With GFN1-xTB (tight binding), we obtain for GeC7 [P-43m] a mixing energy relative to Ge and C in the Fd3̄m structure of 960.4 meV per atom.
Calculations on zinc blende germanium carbide [F4̄3m] with LAK (remark: doubtful: it includes the strain energy of another functional's geometry) yield a mixing energy relative to Ge and C in the Fd3̄m structure of 375.7 meV per atom.